Computed values

rev-vdW-DF2 gives Mo(cyclo[CCHCHCHCH])Cp adsorbed on Mo(111) a shortest bond from adsorbate Mo to surface Mo of 2.59 Å, a shortest bond from adsorbate C to surface Mo of 2.23 Å, a shortest bond from adsorbate H to surface Mo of 2.10 Å, a longest Mo-C bond length within the adsorbate of 2.58 Å and a longest C-C bond length within the adsorbate of 1.51 Å.